DFT results

K2SeS2 in #36 by HSE06+D3(BJ) (remark: doubtful: it includes the strain energy of another functional's geometry) => enthalpy of mixing ΔH_mix from the Cmc21 end members K2S3 and K2Se3 -7.193 meV/atom